Computed values

| Crystal | Symmetry | Functional | Result | experimental value |
|---|---|---|---|---|
| FeLuMnO4 | R3m | r2SCAN+U+rVV10 | heat of formation -2.57 eV atom⁻¹ | - |
| zinc-blende CdTe | F-43m | r2SCAN+D4 | mass density 5.72 g cm⁻³; ΔE vs. competing phases -310 meV atom⁻¹ | density 5.86 g/cm³ (cubic) |